DFT results

Formula; Symmetry; Case; Method; Remark; Result
3C-SiC; F-43m; interstitial Si, 3C polytype, charge +3, spin 1/2, about C3v symmetry, nucleus: C with 4 Si at 1.87 to 1.91 Å, 4.73 Å from the atom with the most spin, mean of 3 alike; HSE06 hybrid DFT; the cell is far too small for this state; "carbon-13 contact hyperfine coupling 22.6 MHz; anisotropic ¹³C HFC A_aniso (A∥ = A_iso + 2A_aniso) 0.04 MHz; N↑ − N↓ in the atom's Voronoi cell 0.004 electrons; PAW-sphere s spin population of the atom 0.003 electrons"
cubic diamond (C); -; (Hᵢ–Mg_C) defect complex, charge +1, spin 1, about C3v symmetry, nucleus: C with 4 C at 1.50 to 1.55 Å, 2.34 Å from the atom with the most spin, mean of 3 alike; HSE06 hybrid DFT; -; "carbon-13 contact hyperfine coupling 7.84 MHz; anisotropic ¹³C HFC A_aniso (A∥ = A_iso + 2A_aniso) 1.85 MHz; N↑ − N↓ in the atom's Voronoi cell 0.025 electrons; PAW-sphere s spin population of the atom 0.003 electrons; net p-electron spin within the atom's projector augmented-wave sphere 0.017 electrons"